DFT results

| Crystal | Space group | Case | Theory | Remark | Result |
|---|---|---|---|---|---|
| Sc₂Co₃Ga | R-3m | at 2.5 GPa | HSE03 | - | computed energy band gap 0.00 eV |
| CdAs2 | I4122 | - | DFT-LDA | - | softest optical mode frequency at q = 0 (negative if unstable) 51.65 1/cm |
| V₄Mn₂Ir₅Ru | I4/mmm | - | PET-OMat-S (machine-learned potential) | - | highest Γ-point phonon frequency of the simulation cell 244.5 1/cm |
| KHBrI | Pm | - | DFT-LDA | - | ε_s 6.5 |
| ordered MgS₀.₅Se₀.₅ | I-42d | - | PET-OMAD-S (machine-learned potential) | - | compression modulus 50 GPa |
| AgAl | I41/amd | on the lattice of AgIn | r2SCAN-L | - | electronic density of states near the Fermi level (within about 0.2 eV) 0.399 states/eV per atom |
| SnGe7Pb4 | P3m1 | - | DFT (PBEsol) | - | cell volume per atom 29.4 Å³/atom |
| ordered In₀.₄Ga₀.₄Al₀.₂P | Imm2 | - | r2SCAN+D3(BJ)-ATM | doubtful | CBM effective mass 0.38 mₑ |
| W₃TaGeSi₇ | P4mm | - | rVV10 | - | electronic density of states near the Fermi level (within about 0.4 eV) 0.206 states/eV per atom |
| Mg2SiGe2 | Cm | - | hybrid DFT (HSE06) | - | electronic density of states near the Fermi level (within about 0.2 eV) 0.170 states/eV per atom |
| hexagonal BN | - | - | r2SCAN+rVV10 | - | softest optical mode frequency at q = 0 (negative if unstable) 52.96 1/cm |
| In4AlPSb4 | R3m | on the lattice of Ga4AlPSb4 | WC | - | electronic density of states near the Fermi level (within about 0.2 eV) 0.029 states/eV per atom |